Computed values

ωB97X-D3(BJ) run on gaseous InMe2(OMe)⁺, doublet, cation of: methoxodimethylindium finished: energy of zero-point vibrations = 3.002 eV
ωB97M-V//PBE0-D3(BJ) run on gas-phase reaction Al(CH3CH(CH2)CH3)2(iPr-amd) → Al(CH3CH(CH2)CH3)2 + iPr-amd, iPr-amd: N,N'-diisopropylacetamidinate (remark: not checked against measurements) finished: 298 K enthalpy of reaction = 525.6 kJ mol⁻¹